TiO2-B, neutral vacancy on the Ti sublattice (5-fold site), 36-atom simulation cell by r²SCAN => net spin moment of the cell 2 μB, largest spin moment on one atom 0.406 μB
shandite-type Co3Sn2S2, neutral Sn-on-Co antisite defect, 28-atom simulation cell by GGA-PBEsol (remark: doubtful: the moment doesn't fit the electron count, so bands are partly filled on this k-mesh) => net spin moment of the cell 4.095 μB, largest spin moment on one atom 0.419 μB
Al3P2As in Cm, S substituting for P (site 2 of 4), 12.5% S by GGA-PBE (remark: doubtful) => net spin moment of the cell 0.113 μB, largest spin moment on one atom 0.005 μB
InGaO3 in R32, Hg incorporated on the Ga sublattice, 1 in every 8 substituted by GGA-PBEsol (remark: doubtful) => net spin moment of the cell 1 μB
InGaAl2O6 in Cm, neutral Al vacancy (6-fold site), 30-atom cell by r²SCAN => net spin moment of the cell 3 μB, largest spin moment on one atom 0.634 μB
wurtzite AlAs, Sn incorporated on the As sublattice, 1 in every 18 substituted by SCAN (remark: doubtful: the moment doesn't fit the electron count, so bands are partly filled on this k-mesh) => net spin moment of the cell 0.501 μB, largest spin moment on one atom 0.147 μB
chalcopyrite LiInS2, Sb incorporated on the S sublattice, 25% Sb-doped by r²SCAN => net spin moment of the cell 1 μB, largest spin moment on one atom 0.340 μB
In3Ga3PAs5 in P3m1, C substituting for As (site 2 of 5), 6.67% C by PBE+D3(BJ) (remark: doubtful) => net spin moment of the cell 0.001 μB, largest spin moment on one atom 0.000 μB
zincblende InP, Pb incorporated on the In sublattice, 1 in every 27 substituted by DFT-LDA (remark: doubtful) => net spin moment of the cell 0.498 μB, largest spin moment on one atom 0.053 μB
calcite-type FeBO3, Mg incorporated on the Fe sublattice, 1 in every 8 substituted by DFT-LDA => net spin moment of the cell 4 μB, largest spin moment on one atom 4.017 μB
Ag2InGaO4 in P-6m2, N substituting for O (site 2 of 4), 12.5% N by GGA-PBE => net spin moment of the cell 0.949 μB, largest spin moment on one atom 0.505 μB
MnPd2Li in Fm-3m, neutral vacancy on the Li sublattice, 32-atom simulation cell by optB88-vdW (remark: doubtful) => net spin moment of the cell 35.81 μB
Zn2SSe in P3m1, Ga substituting for Zn (next to 3 S and 1 Se), 1 in 18 by PBE+D3(BJ) (remark: doubtful) => net spin moment of the cell 0.316 μB, largest spin moment on one atom 0.140 μB
Al2TaNbO8 in Pnc2, neutral vacancy on the Ta sublattice, 48-atom simulation cell by r2SCAN+D3(BJ) => net spin moment of the cell 5 μB, largest spin moment on one atom 1.078 μB
CsRbSnI6 in F-43m, Te incorporated on the I sublattice, 16.7% Te-doped by GGA-PBEsol (remark: doubtful: the moment doesn't fit the electron count, so bands are partly filled on this k-mesh) => net spin moment of the cell 0.815 μB, largest spin moment on one atom 0.329 μB
Sc3In2N5 in C2/m, Ti incorporated on the Sc sublattice (site 1 of 2), 16.7% Ti-doped by GGA-PBEsol (remark: doubtful: the moment doesn't fit the electron count, so bands are partly filled on this k-mesh) => net spin moment of the cell 0.524 μB, largest spin moment on one atom 0.267 μB
CsKAs2F12 in P-1, Si incorporated on the As sublattice, 16.7% Si-doped by GGA-PBEsol => net spin moment of the cell 1 μB, largest spin moment on one atom 0.156 μB
Mn2SSe in R-3m, neutral S self-interstitial, 28-atom simulation cell by GGA-PBEsol => net spin moment of the cell 0.000 μB, largest spin moment on one atom 3.825 μB
ScInAlN3 in Cc, Zn incorporated on the Al sublattice, 1 in every 6 substituted by revPBE (remark: doubtful) => net spin moment of the cell 0.000 μB, largest spin moment on one atom 0.000 μB
Al5P4As in R3m, neutral vacancy on the Al sublattice (site 3 of 5), 30-atom simulation cell by DFT-LDA (remark: doubtful: the moment doesn't fit the electron count, so bands are partly filled on this k-mesh) => net spin moment of the cell 0.686 μB, largest spin moment on one atom 0.151 μB
MgZn3Te4 in P-43m, neutral H interstitial, 32-atom cell by HSEsol (remark: doubtful) => net spin moment of the cell 1 μB
Li2TaNbO6 in Amm2, W substituting for Ta, 1 in 4 by GGA-PBE => net spin moment of the cell 0.999 μB
Al5PAs4 in Cm, neutral vacancy on the Al sublattice (site 3 of 5), 30-atom simulation cell by GGA-PBE (remark: doubtful) => net spin moment of the cell 1 μB
ZrTiO4 in I-4m2, neutral vacancy on the Zr sublattice, biaxially strained by -1% in the (001) plane, cell of 30 atoms by revTPSS => net spin moment of the cell 4 μB, largest spin moment on one atom 0.904 μB
Zn5STe4 in R3m, Sb incorporated on the Zn sublattice (site 2 of 5), 1 in every 20 substituted by BLYP+D3 => net spin moment of the cell 0.985 μB, largest spin moment on one atom 0.518 μB
W3MoO12 in P4, As incorporated on the O sublattice (site 6 of 6), 1 in every 24 substituted by GGA-PBE (remark: doubtful: the moment doesn't fit the electron count, so bands are partly filled on this k-mesh) => net spin moment of the cell 1.649 μB, largest spin moment on one atom 0.573 μB
InGa2N3 in P3m1, neutral vacancy on the In sublattice (site 1 of 2), 36-atom simulation cell by WC (remark: doubtful) => net spin moment of the cell 0.081 μB, largest spin moment on one atom 0.033 μB
La5YO9 in Cm, neutral interstitial Li, 30-atom simulation cell by GGA-PBEsol => net spin moment of the cell 1 μB, largest spin moment on one atom 0.035 μB
Cd4SSeTe2 in Pm, Sb incorporated on the S sublattice, 1 in every 4 substituted by rev-vdW-DF2 (remark: doubtful) => net spin moment of the cell 0.232 μB, largest spin moment on one atom 0.036 μB
Li4Nb3Mn3Te2O16 in Cm, neutral Mn-on-Li antisite defect (site 4 of 4), 28-atom simulation cell by PBEsol+U (remark: not the ground state) => net spin moment of the cell 20 μB, largest spin moment on one atom 4.603 μB
ZrPtS4 in P3m1, Cl incorporated on the S sublattice (site 2 of 4), 6.25% Cl-doped by PBE0 (remark: doubtful) => net spin moment of the cell 0.500 μB, largest spin moment on one atom 0.079 μB
Mg4HfTiO8 in C2/m, neutral H interstitial, 28-atom cell by GGA-PBEsol (remark: doubtful) => net spin moment of the cell 1 μB, largest spin moment on one atom 0.295 μB